Calculated properties

compound; symmetry; system; method; surface energy [J/m^2]
LiGaSiO4; Pna21; (210) surface, ending in O over GaO; r2SCAN meta-GGA; 0.97
Ba4SrF10; I4/m; (120) surface, ending in Ba4SrF10 over Ba4SrF10; r2SCAN meta-GGA; 0.52
GdO2 (110); C2/m; outermost layer O, subsurface Gd; r2SCAN meta-GGA; 1.50
ZnV2O6; Pbcn; (310) surface, ending in 3 O over ZnV2; r2SCAN meta-GGA; 0.59
α-Sr2P2O7 (011); -; outermost layer Sr, subsurface O; r2SCAN meta-GGA; 0.60
C8H12Cu2O8P2 (011); P21/c; outermost layer H (out of HO), subsurface H (out of CH2O3), O, half a plane of H, 3 H, Cu, H, CHO3 (out of CH2O3), O (out of HO) and CuC; r2SCAN+rVV10; 0.38
CrAlZnS4 (110); Imma; outermost layer half a plane of Zn, subsurface 2 S; r2SCAN meta-GGA; 0.74
Ag2Zr (001); I4/mmm; outermost layer Ag, subsurface Zr; r2SCAN meta-GGA; 1.48
Ga3Pd2Ba2 (100); C2/m; outermost layer Ga, subsurface Ba; r2SCAN meta-GGA; 0.73
Rb3Au7; Cmmm; (001) surface, ending in half a plane of Rb2Au over 2 Au; r2SCAN meta-GGA; 0.53
Cu2UO2(PO4)2; C2/m; (001) surface, ending in half a plane of Cu over O; r2SCAN meta-GGA; 0.59
CoCl2·H2O (010); Pna21; outermost layer H, subsurface O; r2SCAN+U+rVV10; 0.21
Cs3B6H12Se4Br (11-20); P63mc; outermost layer 2 H, subsurface Cs; r2SCAN meta-GGA; 0.22
NiBiTeO6 (0001); P-31c; outermost layer half a plane of Bi, subsurface 3 O; r2SCAN meta-GGA; 0.69
PtS2 (0001); R-3m; outermost layer S, subsurface Pt; r2SCAN+rVV10; 0.10
YCrO3; Pnma; (100) surface, ending in 2 O over Y; r2SCAN+U; 1.77
Ba2Ni2ClF7; P21/m; (001) surface, ending in Cl over Ba; r2SCAN+U; 0.54
WSiO5 (001); C2/c; outermost layer half a plane of SiO, subsurface O; r2SCAN meta-GGA; 1.19
AgSCN (10-1); C2/c; outermost layer S, subsurface C; r2SCAN meta-GGA; 0.10
Be2ZnS3 (100); Fdd2; outermost layer S, subsurface ZnBe2S; r2SCAN meta-GGA; 0.61
Mg2TeS (101); I-42d; outermost layer half a plane of Mg, subsurface Te; r2SCAN+rVV10; 0.74
Ba6As3P (001); P21/c; outermost layer half a plane of Ba2As2, subsurface 2 Ba; r2SCAN+rVV10; 0.76
FeCo3Ga2; P-3m1; (10-10) surface, ending in FeCo2Ga over Co2Ga2; r2SCAN meta-GGA; 2.34
Sn2AlZr5 (101); I4/mcm; outermost layer Zr, subsurface Sn; r2SCAN meta-GGA; 1.66
Cd4HgO5 (31-2); C2/m; outermost layer Cd4HgO5, subsurface Cd4HgO5; r2SCAN meta-GGA; 0.64
half-Heusler IrHfSb (100); -; outermost layer half a plane of Ir, subsurface HfSb; r2SCAN meta-GGA; 2.03
VTl3Se4 (100); I-43m; outermost layer 2 Se, subsurface Tl3V; r2SCAN+rVV10; 0.31
Al7Sr6O16 (110); I-43d; outermost layer half a plane of Al2O4, subsurface Al, O, SrO2, AlO, Sr, 2 O, Sr2Al, 2 O, Sr, AlO, SrO2, O, Al and Al2O4; r2SCAN meta-GGA; 1.27
MnNiY2O6 (111); P21/c; outermost layer 3 O, subsurface O; r2SCAN+U; 1.56
In2AuNi (10-11); P-3m1; outermost layer half a plane of Ni, subsurface In; r2SCAN meta-GGA; 1.05
VNiSi; Pnma; (001) surface, ending in V over Si; r2SCAN meta-GGA; 2.55
hexagonal BaVS3; P63/mmc; (10-10) surface, ending in BaS over 2 S; r2SCAN meta-GGA; 0.34